DFT results

crystal	case	method	remark	result
gas-phase reaction PMe2(vinyl) → PMe2 + vinyl	-	a collision-limit estimate on ωB97M-V//PBE0-D3(BJ)	not checked against measurements	upper bound on log10(k∞/s⁻¹) at 200 °C -19.3; upper bound on log10(k∞/s⁻¹) at 300 °C -12.6; upper bound on log10(k∞/s⁻¹) at 400 °C -7.9
CH3F on the Ru(0001) surface covered by one monolayer of H occupying fcc threefold hollows	not dissociated, surface concentration 0.99E14 cm-2	r²SCAN+rVV10	-	minimum non-bonding separation of adsorbate F from surface Ru 3.29 Å; largest Δr(C–F) upon adsorption 0.006 Å; largest Δr(C–H) upon adsorption 0.001 Å
amorphous InGaZnO4 quenched at 270 K/ps	O atom (bonded to 1 In and 3 Zn at 2.05 to 2.11 Å), non-defective cell, melt-quench realization 7	r2SCAN	such values missed their lab check; a learned potential made the glass	C_Q(¹⁷O) -3.90 MHz; EFG asymmetry parameter η 0.75
gas-phase dissociation Et2S2 → CH3CH2SSCH2 + CH3	parent molecule: diethyl disulfide	r²SCAN-D4//ωB97X-D3(BJ)	not checked against measurements	bond dissociation energy at 0 K 3.20 eV